First-principles data

Task: estimate the r2SCAN+D3(BJ)-ATM result for monoclinic C2N2O6S2 (space group C2/c) (at 3 GPa).
Answer: calculated bandgap energy 4.1 eV

Q: What does HSE06+D3 give for triclinic C20H20S2 (space group P-1) (at 0.5 GPa)?
A: The calculated bandgap energy is 3.5 eV.

Task: estimate the HSE06 result for cubic Pb2HfNbO6 (space group Fm-3m).
Answer: calculated bandgap energy 0.0 eV

Q: What does PBEsol give for B2 CoGa (at 15 GPa)?
A: The calculated bandgap energy is 0.0 eV.

Task: estimate the PBEsol result for orthorhombic Nb3Mo2Co (space group Cmmm).
Answer: calculated bandgap energy 0.0 eV

Task: estimate the LDA result for tetragonal MnCu4S5 (space group I-4).
Answer: calculated bandgap energy 0.0 eV

Q: What does SCAN+rVV10 give for BaMgPH (space group P4/nmm)?
A: The calculated bandgap energy is 1.8 eV.

Task: estimate the GW (G₀W₀@PBE) result for tetragonal CdZn2O3 (space group I-4m2) (on the lattice of MgZn2O3).
Answer: calculated bandgap energy 1.0 eV